Simulation summary

GFN1-xTB (tight binding) run on ZrMoS4 (space group P-6m2), -1.6% biaxial strain in the (0001) plane (remark: doubtful: it relaxed to a cell whose proportions differ from the given one's by over 8%) finished: lowest zone-centre optic mode frequency (negative when imaginary) = 23.87 cm⁻¹
PET-OMAD-S (machine-learned potential) run on hafnium niobium silicide (HfNbSi₄) (space group F222) finished: lowest zone-centre optic mode frequency (negative when imaginary) = 142.4 cm⁻¹
RPBE run on indium scandium oxide (In₃ScO₆) (space group R3), lattice fixed to that of In₃AlO₆ finished: m_e* = 0.29 m0
PBE+D3(BJ) run on 1T-PtSe₂, under biaxial strain of -1% in the (0001) plane (remark: without LO-TO splitting) finished: maximum zone-center phonon frequency (no LO-TO splitting) = 219 cm⁻¹